compound  symmetry  functional  remark  alloy formation enthalpy from the I$\bar{4}$m2 parent compounds SrAuZnSi$_{2}$ and SrPtZnSi$_{2}$ [meV atom⁻¹]
Zn$_{2}$AuPtSr$_{2}$Si$_{4}$  C222  DFT-LDA  doubtful: it includes the strain energy of another functional's geometry  -5.028